First-principles data

IGZO (InGaZnO4) (P2/m), lithium–nitrogen defect pair (Li(Zn)–N(O)), Ga and Zn ordered in rows, charge -1, spin 1/2, on the O site with 2 Ga and 2 Zn at a mean 2.03 Å, about Cs symmetry, nucleus: Li with 4 O at 1.89 to 2.03 Å, part of the defect, 2.57 Å from the atom with the most spin | HSE06 | A(⁷Li) principal value (smallest in magnitude) -2.78 MHz | ⁷Li A-tensor eigenvalue with the second-largest absolute value -2.88 MHz | largest-magnitude principal value of the ⁷Li hyperfine tensor 3.31 MHz
a-SiO2 with a surface OH coverage of 4.1 per nm², reaction O-H* + MoCl5 → O-MoCl4* + HCl at a full inhibitor layer of butylphosphonic acid (bound by BuPO3H2 + OH* → PC4H10O3* + H2O; 3.4 per nm²), less one molecule per cell,, 1.45 nm² cell, gas at 10 Pa | transition-state theory on r2SCAN+rVV10 (remark: not checked against measurements; from a constrained structure, not a true saddle; one patch of a glass that a learned potential made; the slab has a lower form; with estimated vibrations) | log10 of the pre-exponential factor for the reaction from the adsorbed state in s⁻¹ at 400 °C 13.2 | common logarithm of the forward reaction rate coefficient (per second, from the adsorbed state) at 400 °C -1.4
Mo(110) (clean surface), In atom (in CH3In; bonded to C, and to 4 Mo of the surface) of reacted InMe3 (split into CH3In (on Mo) and 2 × CH3 (on Mo)), coverage 0.89 per nm² | r2SCAN+rVV10 (remark: other products may be lower) | d(In–C) 2.16 angstrom | shortest adsorbate–surface In–Mo distance 2.79 angstrom | longest In–Mo(surf) bond length 3.16 angstrom | perpendicular height above the outermost heavy atom of the adsorbate-free substrate 2.3 angstrom
amorphous In-Ga-Zn oxide (In:Ga:Zn = 3:1:2), Ga atom (bonded to 4 O; 3.88 Å from the defect) at an O vacancy (charge 0; the missing O was bonded to 3 In; nearest metals In at 1.8 Å, In at 1.8 Å, In at 2.1 Å, Ga at 3.6 Å and Zn at 3.7 Å) | r²SCAN (remark: not checked against measurements; a learned potential made the glass; with the core hole its sign may differ) | initial-state Ga 1s core-level binding energy shift relative to the Ga average in the defect-free film -0.07 eV | initial-state contribution to the Ga 1s binding energy shift, referenced to the same atom with no defect present -0.01 eV
gaseous LuCl, name: lutetium monochloride | ωB97M-V//ωB97X-D3(BJ) (remark: not checked against measurements) | vertical ionization energy 7.28 eV | adiabatic IP 7.23 eV
In-Ga-O in the amorphous phase (In:Ga at. ratio 1:5), Ga atom (neighbours O at 1.88, 1.89, 1.93 and 1.94 Å; H at 1.96 Å; nearest metal Ga at 2.93 Å; 1.96 Å from the defect) at an O vacancy holding two H (charge +1; as H2; the missing O was bonded to 3 Ga; nearest metals Ga at 2.2 Å, Ga at 2.2 Å, Ga at 2.5 Å, In at 3.5 Å and Ga at 3.7 Å) | LAK on r2SCAN geometries (remark: a learned potential made the glass; it may ionize in a larger cell; this form is never the stable one in HSE06) | s-orbital spin population in the atom's PAW sphere 0.047 electrons | p-electron spin moment of the atom within its PAW sphere 0.046 electrons | l = 2 spin population in the atom's PAW augmentation sphere 0.015 electrons
amorphous Ta2O5 with 4.7 OH per nm², HfCl4 adsorbed on a full inhibitor layer of ethanol (bound by EtOH + OH* → C2H5O* + H2O; 4.7 per nm²), less one molecule per cell,, 1.27 nm² cell | rev-vdW-DF2//r2SCAN+rVV10 (remark: not checked against measurements; one patch of a glass that a learned potential made; the slab has a lower form) | molecular adsorption energy (negative if bound) -1.02 eV
amorphous HfO2 with 6.7 OH per nm², N atom (bonded to 2 C) of intact adsorbed 1,2,4-triazole, coverage 0.84 per nm² | PBEsol ΔSCF on r2SCAN+rVV10 geometries (remark: not checked against measurements; one small patch, and a learned potential made the glass) | core-level N 1s binding-energy shift (relative to N bonded to 2 C in gaseous triazole) -0.93 eV
Ru(0001) (clean surface), surface Ru atom (bonded to 9 Ru, and to Cl of the adsorbate; level with the adsorbate-free surface's top heavy atom; one of 3 alike) beside reacted ClF3 (split into Cl (on Ru) and 3 × F (on Ru)), coverage 0.99 per nm² | PBEsol ΔSCF on r2SCAN+rVV10 geometries (remark: its lab check passed, but had no case like this; other products may be lower) | E_B(Ru 3d5/2) (E_F = 0, calibrated to one experimental line) 279.78 eV | ΔE_B(Ru 3d5/2) relative to the substrate line -0.22 eV
gas-phase reaction Fe(allyl)2 → Fe(allyl) + allyl | PBE0-D3(BJ) (remark: not checked against measurements; a ground state's spin is unsure) | ΔH_diss(298 K) of the bond 316.6 kJ/mol | ΔS of reaction at T = 298 K and p = 1 bar 200 J/(mol K)
diffusion of the Co self-interstitial along the coincidence interface of Si-terminated CoSi2(111) with Ti(0001), matched at 7:12 surface cells, rotated by 10.9°, Ti strained by -2.2% and -2.2% | RPBE (remark: the same calculation in r2SCAN missed its lab check; an idealized interface; the defect probably lies lower away from the interface; not relaxed in its magnetic state; the interface was relaxed in a higher electronic state) | migration barrier E_m, [-101] direction 2.47 eV | migration barrier E_m, [1-21] direction 2.47 eV | minimum migration barrier over directions, relative to the bulk value 0.13 eV | migration barrier in the easiest direction minus the bulk's, plus the segregation energy 0.14 eV
α-alumina, vacancy–hydrogen defect pair (V(O)–H(i)), charge -1, C1 symmetry | RPBE at r2SCAN's lattice | shortest H–Al bond length at the defect 1.547 angstrom
c-indium oxide, interstitial sodium (Na(i)), in the lowest form on its migration path | PBEsol (remark: a rival form or path lies close; not checked against measurements) | P_min (q = +1, E_F at VBM), lowest principal value of the elastic dipole tensor P_ij (P > 0 for expansion) 8.4 eV | intermediate principal component of the defect elastic dipole in charge state +1, Fermi energy at the valence-band maximum, positive for a defect that expands the host 8.4 eV | largest principal elastic dipole component, q = +1, Fermi level referenced to and set at the VBM (positive sign for lattice dilation) 8.7 eV
α-germanium telluride (R3m), palladium on the germanium site (Pd(Ge)), in the growth that favours it most, with chemical potentials relative to the elements of -0.95 eV for Pd and -0.02 eV for Ge | r2SCAN+rVV10 with HSE06 band edges (remark: not checked against measurements) | defect formation energy at the valence band maximum (q = 0) 1.28 eV | defect formation energy at the valence band maximum (q = -1) 1.35 eV
reaction Al(hfac)Cl2* → Al(hfac)Cl* + Cl* on Al-terminated θ-CuAl2(001), hfac: hexafluoroacetylacetonate | r2SCAN+rVV10//rev-vdW-DF2 (remark: this method puts whole depositions too far uphill) | reaction energy for separately adsorbed reactants and products -0.15 eV
zinc-blende GeSi (F-43m), B on Ge's site | HSE06 + a hydrogenic model with r2SCAN's band mass (remark: not checked against measurements) | (0/-) charge transition level above the VBM 0.03 eV | (0/-) charge transition level below the CBM 1.06 eV